Simulation summary

1. intermetallic Ti₃Rh₂IrGa₃ (P6̄2m, hexagonal): r²SCAN Vzz(Ga) 4.23 ×10²¹ V/m², η of the EFG at Ga 0.55, Ga quadrupolar coupling constant CQ (absolute value) 17.5 MHz, highest nuclear quadrupole resonance frequency of gallium 9.16 MHz
2. Ba2Pt6SnP (C2/m): r²SCAN Vzz(P) 1.79 ×10²¹ V/m², η of the EFG at P 0.57